Calculated properties

PBE+D4 run on AgBiO2 (P4mm) finished: computed energy gap = 0.00 eV
DFT-PBEsol run on Ti4GaC2Bi (P-6m2), +1.5% uniaxial strain along [0001] finished: computed energy gap = 0.00 eV
revPBE run on SbGaN2 (P3m1) (remark: doubtful: it relaxed to a cell whose proportions differ from the given one's by over 8%) finished: cell volume per atom = 19.4 A^3/atom
LAK run on Ta4WC5 (R-3m) finished: average DOS within approximately ±0.2 eV of the Fermi level = 0.374 states/eV per atom
DFT-PBE run on HfZrTi2S8 (P422) (remark: doubtful: it includes the strain energy of another functional's geometry) finished: enthalpy of formation = -1.23 eV/atom
DFT (LDA) run on AgScF4 (P4/mmm), at 16 GPa finished: computed minimum direct band gap = 1.751 eV
DFT-PBE run on Pd3Nb2Se8 (Pbam), -1.2% biaxial strain in the (010) plane finished: cell parameter a = 11.10 Å, unit cell dimension b = 15.69 Å, c = 3.569 Å, crystallographic density Dx = 6.076 g cm⁻³, average nearest-neighbor distance ⟨dNN⟩ = 2.492 Å, shortest Se–neighbor distance in the first coordination shell = 2.464 Å
MACE-MPA-0 (machine-learned potential) run on Sn2GeSiO8 (P2/m), -3% biaxial strain in the (001) plane finished: cell volume per atom = 10.4 A^3/atom
PET-OMat-S (machine-learned potential) run on DyY (P-6m2) finished: cell volume per atom = 32.4 A^3/atom
SevenNet-l3i5 (machine-learned potential) run on Ca2SnTeO6 (C2/m) finished: bulk modulus B0 = 134 GPa
PET-OMat-S (machine-learned potential) run on FeNiB2 (I-4m2), +2.4% biaxial strain in the (100) plane finished: elastic strain energy = 11.55 meV/atom, ⟨σ∥⟩ (tension positive) = 9.370 GPa
vdW-DF-cx run on InOBr (Pmmn), +1.5% uniaxial strain along [010] (remark: without LO-TO splitting) finished: top zone-centre optical mode = 575 cm-1
PW91 run on fcc In finished: average DOS within approximately ±0.2 eV of the Fermi level = 0.459 states/eV per atom, Fermi velocity averaged over the Fermi surface = 14.26 10⁵ m/s
PBE+D3(BJ) run on InVP2Br2 (P-6m2), +0.5% biaxial strain in the (0001) plane finished: relative change in the (0001) interplanar spacing = -0.120 %
rev-vdW-DF2 run on CrBr3 (R-3), -1.5% biaxial strain in the (0001) plane finished: relative change in the (0001) interplanar spacing = 0.737 %
DFT (LDA) run on ZnAu2PbSn2 (R3m) finished: average DOS within approximately ±0.2 eV of the Fermi level = 0.367 states/eV per atom
PET-MAD-S 1.6 (machine-learned potential) run on RuSi2 (Fm-3m) finished: lowest q = 0 optical phonon frequency ν_opt (minus sign if imaginary) = 206.8 cm-1
DFT-PBEsol run on defect chalcopyrite HgGa2S4 (I-4) finished: cell parameter a = 5.511 Å, c = 10.23 Å, crystallographic density Dx = 5.005 g cm⁻³, average nearest-neighbor distance ⟨dNN⟩ = 2.322 Å, shortest Ga–neighbor distance in the first coordination shell = 2.286 Å, maximum first-shell bond length around gallium = 2.288 Å; vs lab value: a = 5.507, c = 10.23 Å (defect chalcopyrite, 298 K), density 5 g/cm³ (defect chalcopyrite)
WC run on InSnTe2 (P4/mmm), -1% biaxial strain in the (001) plane (remark: doubtful) finished: average DOS within approximately ±0.2 eV of the Fermi level = 0.408 states/eV per atom
DFT-PBE run on ZrHfO4 (P-4m2), -1% biaxial strain in the (001) plane finished: cell parameter a = 3.576 Å, c = 5.285 Å, crystallographic density Dx = 8.202 g cm⁻³, average nearest-neighbor distance ⟨dNN⟩ = 2.066 Å, shortest Zr–neighbor distance in the first coordination shell = 2.069 Å, maximum first-shell bond length around zirconium = 2.069 Å
DFT-PBEsol run on LiPF6 (R-3), +3% biaxial strain in the (0001) plane finished: cell volume per atom = 11.0 A^3/atom
DFT-PBE run on NaRb3H4 (Pmmm), -1% uniaxial strain along [010] finished: computed minimum direct band gap = 2.385 eV
MACE-MPA-0 (machine-learned potential) run on La2Ru6InSi3 (Pmm2) (remark: doubtful: it relaxed to a cell whose proportions differ from the given one's by over 8%) finished: arithmetic mean of the Voigt and Reuss shear moduli = 34.09 GPa, Hill-averaged Young's modulus = 94.17 GPa
DFT-PBE run on Cd3ZnSe2Te2 (Cm), -2% uniaxial strain along [001] finished: computed minimum direct band gap = 0.473 eV
DFT-PBEsol run on wurtzite AlN (P63mc), -1% uniaxial strain along [0001] finished: harmonic average of the effective mass of holes over crystal directions = 0.641 m₀, elastic strain energy = 1.009 meV/atom, uniaxial tensile stress (negative in compression) = -2.925 GPa
DFT-PBE run on TaNbP2 (P-6m2), at 16 GPa finished: lowest q = 0 optical phonon frequency ν_opt (minus sign if imaginary) = 199.6 cm-1
DFT (LDA) run on TiSi3O8 (C2/m), +1.5% biaxial strain in the (010) plane (remark: doubtful) finished: electron effective mass = 2.15 m₀
RPBE run on Zn2STe (R3m) finished: θD from the mean sound velocity = 249.4 K
PW91 run on Ga2SeS, ultrathin sheet, +1% uniaxial strain along a shortest lattice vector (remark: doubtful) finished: harmonic average of the effective mass of holes over crystal directions = 2.107 m₀
DFT-r2SCAN run on In3Ga2AlN6 (Cm) finished: computed energy gap = 0.92 eV
MACE-MPA-0 (machine-learned potential) run on Ga2AlN2As (P3m1) finished: cell volume per atom = 14.4 A^3/atom
DFT-PBEsol run on MnFePd3Ni3 (Pmmm), at 1.5 GPa finished: maximum first-shell bond length around palladium = 2.688 Å, volume strain εV = -0.737 %